ZnMn5S8 (F-43m) / HSE06 / calculated band gap 0.0 eV
Ag2 Ca1 F5 (Pbcn, orthorhombic) / HSE06 / calculated band gap 0.0 eV
Ag1 Al1 In4 Se8 (P4̄2m, tetragonal) / HSE06 / calculated band gap 1.4 eV
C1 Ga1 Mn6 (R3̄, rhombohedral) / r2SCAN / calculated band gap 0.0 eV
Ge5 Sn1 Te7 (Cmc2₁, orthorhombic) / HSE06 / calculated band gap 0.0 eV
Li2 Mn1 S3 (C2/m, monoclinic) / HSE06 / calculated band gap 1.1 eV
Gd5Rh3 (P63/mcm) / r2SCAN / calculated band gap 0.0 eV
Fr2NaGdF6 (Fm-3m) / HSE06 / calculated band gap 8.3 eV